DFT results

TiNb₂Mo₃ (#35)
functional: MACE-MPA-0 (machine-learned potential)
lowest ω_opt(Γ) (< 0 if imaginary): 54.94 1/cm

molybdenum diphosphide (MoP₂) (#12)
functional: DFT (r2SCAN)
lowest ω_opt(Γ) (< 0 if imaginary): 187.7 1/cm

L-Mg₂NF, at 20 GPa
functional: DFT (PBEsol)
lowest ω_opt(Γ) (< 0 if imaginary): 128.7 1/cm
average lattice thermal conductivity at 300 K: 25.22 W/(m·K)
κph(300 K) perpendicular to the c axis: 29.98 W/(m·K)
c-axis lattice thermal conductivity at 300 K: 15.70 W/(m·K)
isotopically pure lattice thermal conductivity κ_pure at 300 K, averaged over x, y and z: 26.18 W/(m·K)

Ti₄Zn (#139), -2.4% biaxial strain in the (100) plane
functional: DFT (r2SCAN)
lowest ω_opt(Γ) (< 0 if imaginary): 123.7 1/cm

monoclinic scandium oxide, -0.75% uniaxial strain along [001]
functional: DFT (PBEsol)
lowest ω_opt(Γ) (< 0 if imaginary): 117.0 1/cm
orientationally averaged electronic relative permittivity εr,∞: 5.067
zero-frequency electronic refractive index (directional average): 2.251
experiment: unstrained Sc2O3 (Ia-3): electronic permittivity 3.96 (square of refractive index), refractive index 1.994 (at 589 nm)

Hf4CN3 (Pmmm)
functional: PET-OMat-S (machine-learned potential)
lowest ω_opt(Γ) (< 0 if imaginary): 101.1 1/cm

Ti₂WCu (#225)
functional: DFT (PBEsol)
lowest ω_opt(Γ) (< 0 if imaginary): 169.2 1/cm
electron-phonon coupling constant λ: 0.315
electronic mean free path ℓ at 300 K: 5.920 nm

K2AuCuS2 (C2/m), on the lattice of K2AuCuSe2
functional: DFT (PBEsol)
lowest ω_opt(Γ) (< 0 if imaginary): 40.88 1/cm
orientationally averaged electronic relative permittivity εr,∞: 5.077
zero-frequency electronic refractive index (directional average): 2.253